Calculated properties

(cyclopentadienyl)trimethoxohafnium adsorbed on a full inhibitor layer of bis(dimethylamino)dimethylsilane (bound by SiMe2(NMe2)2 + H* → SiC4H12N* + C2H7N; 2.1 per nm²), less one molecule per cell, on amorphous SiO₂ surface with an OH density of 4.1 nm⁻² (1.45 nm² cell, gas at 10 Pa) was studied in transition-state theory on rev-vdW-DF2//r2SCAN+rVV10 (remark: not checked against measurements; one patch of a glass that a learned potential made; the reference layer relaxed to a lower form; the slab has a lower form; with estimated vibrations), where its log10 of the equilibrium fractional coverage by the intact molecule at 250 °C, ignoring reactions equals -7.8.